Calculated properties

crystal & symmetry & functional & ω$_{LO}$,max [cm⁻¹] \\
\hline
minyulite (KAl$_{2}$(PO$_{4}$)$_{2}$F·4H$_{2}$O) & - & r²SCAN and r²SCAN+rVV10 & 3444 \\
CoMn$_{2}$O$_{6}$ & C2/m & r²SCAN+U+rVV10 and HSE06 & 724 \\
CoSF & P2/m & r²SCAN and HSE06 & 388 \\
Sr$_{2}$Ca$_{2}$SbAsO & I4mm & r²SCAN and r²SCAN+rVV10 & 387 \\